compound; symmetry; method; rms displacement along one axis at 298 K (Sn) [Å]; rms displacement along one axis at 298 K (S) [Å]; rms displacement along one axis at 298 K (O) [Å]
SnSO₄; Pnma; r²SCAN+rVV10; 0.135; 0.112; 0.147